Simulation summary

CO on the SrO-terminated, hydroxylated tetragonal SrTiO3(001) surface (3.3 nm⁻² OH bridging two Sr atoms, 3.3 nm⁻² lattice OH), not dissociated, surface concentration 0.83E14 cm-2
functional: r²SCAN+rVV10
remark: the real surface's reconstruction is left out; the surface is metastable, as it has a lower form; a bond of the surface opens
closest bonding distance of adsorbate O to surface Sr: 2.61 Å
closest bonding distance of adsorbate C to surface Sr: 2.71 Å
closest bonding distance of adsorbate C to surface O: 1.38 Å
largest Δd(C-O) on adsorption: 0.125 Å